Simulation summary

Calculations on SrPdCd₄ (F-43m, #216) with DFT-PBEsol yield a density of states within about 0.2 eV of the Fermi level of 0.096 states/eV per atom.